compound  space group  system  functional  remark  result
Ba2CoAgC  P4/mmm  at 6 GPa  GGA-PBEsol  -  DOS within ~0.2 eV of EF 0.561 states/eV per atom
Nb₄InB₂P  P6̄m2, #187  -  BEEF-vdW  -  DOS within ~0.2 eV of EF 0.253 states/eV per atom
Mg₄IrAgSn₂ intermetallic  P6̄m2, #187  -  r²SCAN  -  DOS within ~0.2 eV of EF 0.217 states/eV per atom
MgRh2CuB  P4/mmm  -  GGA-PBEsol  doubtful  DOS within ~0.2 eV of EF 0.112 states/eV per atom
CaAgMgSi₂ (calcium silver magnesium silicide)  I4̄m2, #119  -  mBEEF  -  DOS within ~0.2 eV of EF 0.186 states/eV per atom
Cd3BeN2O  P4/mmm  -  MS1  -  DOS within ~0.2 eV of EF 0.089 states/eV per atom
HfZrCSe  R3m  on the lattice of HfZrCS  WC  -  DOS within ~0.2 eV of EF 0.097 states/eV per atom
SrPdZn₄ intermetallic  P6̄m2, #187  -  optB86b-vdW  -  DOS within ~0.2 eV of EF 0.531 states/eV per atom
YTiB4  Immm  -  r²SCAN  -  DOS within ~0.2 eV of EF 0.236 states/eV per atom; Drude plasma energy ħω_p averaged over directions 4.787 eV; mean ρ0 × λ over crystal directions 13.38 10⁻¹⁶ Ω m²
PdAl₂ intermetallic  Fm3̄m, #225  -  GGA-PBEsol  -  DOS within ~0.2 eV of EF 0.384 states/eV per atom; Fermi velocity averaged over the Fermi surface 10.60 10⁵ m/s; VRH shear modulus G 36.70 GPa; VRH Young's modulus 99.89 GPa; single-crystal elastic constant C11 161.9 GPa; single-crystal elastic constant C12 98.62 GPa
TaGe2  P6222  at 20 GPa  GGA-PBEsol  -  DOS within ~0.2 eV of EF 0.357 states/eV per atom
Mo₂P₃ (molybdenum phosphide)  P6̄m2, #187  -  DFT-LDA  -  DOS within ~0.2 eV of EF 0.218 states/eV per atom
Zr₄CuSnC₂ (zirconium copper tin carbide)  P6̄m2, #187  -  r2SCAN+D3(BJ)+SOC  -  DOS within ~0.2 eV of EF 0.626 states/eV per atom
HfSe (hafnium selenide)  P6₃/mmc, #194  on the lattice of TiSe  HISS  -  DOS within ~0.2 eV of EF 0.253 states/eV per atom; Fermi velocity averaged over the Fermi surface 5.146 10⁵ m/s
Pb2CGe  I-42d  -  r²SCAN  -  DOS within ~0.2 eV of EF 0.085 states/eV per atom
Ta₂CoP (tantalum cobalt phosphide)  Amm2, #38  -  HISS  -  DOS within ~0.2 eV of EF 0.678 states/eV per atom; Fermi velocity averaged over the Fermi surface 3.579 10⁵ m/s
Hf2FeCu  Fm-3m  -  HLE17  -  DOS within ~0.2 eV of EF 0.700 states/eV per atom; Fermi velocity averaged over the Fermi surface 3.876 10⁵ m/s; electron spin polarization in an energy window around EF -5.63 %; highest spin magnetic moment among all atomic sites 2.004 μB
PbSi₃Ge₄  R3m, #160  -2.25% biaxial strain in the (0001) plane  v2-sregTM  -  DOS within ~0.2 eV of EF 0.176 states/eV per atom
Ir₃PtGa₄ intermetallic  P4/mmm, #123  -  vdW-DF2  -  DOS within ~0.2 eV of EF 0.283 states/eV per atom
CrNbWN3  P3m1  -  TM  not the ground state; doubtful  DOS within ~0.2 eV of EF 0.637 states/eV per atom
TaNbMoP₃ (tantalum niobium molybdenum phosphide)  R3, #146  -  TM  -  DOS within ~0.2 eV of EF 0.415 states/eV per atom
SrHg₂Ge₂ (strontium mercury germanide)  I4/mmm, #139  -  r²SCAN  -  DOS within ~0.2 eV of EF 0.358 states/eV per atom
MgCu₂Ga intermetallic  P4/mmm, #123  +2.4% shear strain between [100] and [001]  DFT-LDA  -  DOS within ~0.2 eV of EF 0.276 states/eV per atom; Fermi velocity averaged over the Fermi surface 10.70 10⁵ m/s
Ti₂AgH₂ (titanium silver hydride)  I4/mmm, #139  on the lattice of Ti2FeH2  r²SCAN  -  DOS within ~0.2 eV of EF 0.931 states/eV per atom